{"compound": "DyThNi4", "space_group": "Pmmm", "system": "(112) surface", "method": "DFT (r2SCAN)", "γ_surf [J/m2]": 1.5}
{"compound": "Nb3B2", "space_group": "P4/mbm", "system": "(3 1 0) surface plane", "method": "DFT (r2SCAN)", "γ_surf [J/m2]": 3.4}
{"compound": "TiGe", "space_group": "Pnma", "system": "(0 0 1) surface plane", "method": "DFT (PBEsol)", "γ_surf [J/m2]": 1.5}
{"compound": "CaSc2F8", "space_group": "I-42m", "system": "(213) surface", "method": "DFT (r2SCAN)", "γ_surf [J/m2]": 0.6}
{"compound": "CrSr2SbO6", "space_group": "C2/m", "system": "(1 0 0) surface plane", "method": "r²SCAN+U", "γ_surf [J/m2]": 1.4}
{"compound": "PtMg2", "space_group": "I4/mcm", "system": "(3 2 1) surface plane", "method": "DFT (r2SCAN)", "γ_surf [J/m2]": 1.2}
{"compound": "CdSbP", "space_group": "I2_12_12_1", "system": "(0 1 1) surface plane", "method": "DFT (r2SCAN)", "γ_surf [J/m2]": 0.6}
{"compound": "Ag8Ir", "space_group": "I4/mmm", "system": "(1 1 0) surface plane", "method": "DFT (r2SCAN)", "γ_surf [J/m2]": 1.0}